First-principles data

Q: What does HSE06 on r2SCAN+rVV10 geometries give for Pca2₁ Hf0.5Zr0.5O2 (Hf16Zr16O64 SQS (one configuration), (011) film strained biaxially by -2%, collective polarization reversal, o-t-o path) (remark: not checked against measurements)?
A: The energy barrier for polarization reversal is 52.0 meV per formula unit.

Q: What does r2SCAN give for Al- and F-doped o-Hf0.5Zr0.5O2 (Pca2₁), Al on 6.25% of cation sites and F on 3.12% of anion sites (zero stress, one Hf15Zr15Al2O62F2 SQS supercell, coherent switching, oxygen moving across the cation planes, Pbcm pathway) (remark: not checked against measurements)?
A: The energy barrier for polarization reversal is 153.4 meV per formula unit, the E_reversed − E_initial (dopants fixed in place) is 2.6 meV per formula unit and the spontaneous polarization P_s (half the switched charge along c) is 73.4 μC/cm².

Task: estimate the LDA result for wurtzite AlN co-doped with Li (2.08% of cation sites) and Si (4.17% of cation sites) (zero external stress, single Al45Si2LiN48 SQS cell, concerted ferroelectric switching via layered hexagonal geometry) (remark: not checked against measurements).
Answer: energy barrier for polarization reversal 188.7 meV per formula unit, E_reversed − E_initial (dopants fixed in place) -0.3 meV per formula unit and spontaneous polarization P_s (half the switched charge along c) 136.3 μC/cm²

Q: What does HSE06 on r2SCAN+rVV10 geometries give for polar orthorhombic (Pca21) Hf0.5Zr0.5O2 with La on 12.5% of the cation sites and W on 6.25% of the cation sites (stress-free, one quasi-random Hf13Zr13La4W2O64 cell, uniform polarization reversal through the tetragonal structure) (remark: not checked against measurements)?
A: The energy barrier for polarization reversal is 4.9 meV per formula unit.

Q: What does HSE06 on r2SCAN+rVV10 geometries give for polar orthorhombic (Pca21) HfO2 with Al on 3.12% of the cation sites and V on 3.12% of the cation sites (stress-free, one quasi-random Hf30AlVO64 cell, lowest unconstrained path found for polarization reversal in 32 formula units) (remark: not checked against measurements)?
A: The energy barrier for polarization reversal is 34.0 meV per formula unit.

Q: What does r2SCAN+rVV10 give for polar Pca2₁ Hf0.5Zr0.5O2 with cation-site fractions of 6.25% Sr and 12.5% Nb (zero stress, single Hf13Zr13Nb4Sr2O64 SQS, lowest-energy unconstrained switching path found, 32 f.u. reversed) (remark: not checked against measurements; its saddle is one of uniform reversal)?
A: The energy barrier for polarization reversal is 26.6 meV per formula unit.

Q: What does PBEsol give for polar Pca2₁ HfO2 with cation-site fractions of 3.12% La and 3.12% P (zero stress, single Hf30LaPO64 SQS, lowest-energy unconstrained switching path found, 32 f.u. reversed) (remark: not checked against measurements)?
A: The energy barrier for polarization reversal is 22.1 meV per formula unit.

Task: estimate the r2SCAN+rVV10 result for polar Pca2₁ HfO2 with cation-site fractions of 6.25% Y and 6.25% Nb ((001) film with ε_xx = ε_yy = 0% in the film plane, one Hf28Y2Nb2O64 SQS supercell, homogeneous reversal via space group Pbcm, O atoms traversing the cation planes) (remark: not checked against measurements).
Answer: energy barrier for polarization reversal 158.5 meV per formula unit, E_reversed − E_initial (dopants fixed in place) 1.0 meV per formula unit and spontaneous polarization P_s (half the switched charge along c) 67.9 μC/cm²

Task: estimate the r2SCAN+rVV10 result for polar orthorhombic (Pca21) HfO2 with Gd on 6.25% of the cation sites and compensating vacancies on 1.56% of the O sites ((001) film, biaxial strain ε = -1%, one Hf30Gd2O63 quasirandom cell, lowest-lying unconstrained +P to −P path found, 32 f.u.) (remark: not checked against measurements; the path passes a structure below both polar states).
Answer: energy barrier for polarization reversal 32.6 meV per formula unit

Q: What does PBEsol give for the polar orthorhombic Pca21 phase of HfO2 with sulfur on 3.12% of the anion sites (σ = 0, Hf32O62S2 cell, uniform +P → tetragonal → −P switching) (remark: not checked against measurements; the tetragonal structure is distorted)?
A: The energy barrier for polarization reversal is 98.2 meV per formula unit, the E_reversed − E_initial (dopants fixed in place) is 0.0 meV per formula unit and the spontaneous polarization P_s (half the switched charge along c) is 59.5 μC/cm².

Task: estimate the r2SCAN result for polar orthorhombic (Pca21) Hf0.5Zr0.5O2 with Sr on 3.12% of the cation sites and compensating vacancies on 1.56% of the O sites ((111) film with ε_xx = ε_yy = -3% in the film plane, one Zr16Hf15SrO63 SQS supercell, homogeneous reversal via space group Pbcm, O atoms traversing the cation planes) (remark: not checked against measurements).
Answer: energy barrier for polarization reversal 129.9 meV per formula unit, E_reversed − E_initial (dopants fixed in place) -1.3 meV per formula unit and spontaneous polarization P_s (half the switched charge along c) 64.2 μC/cm²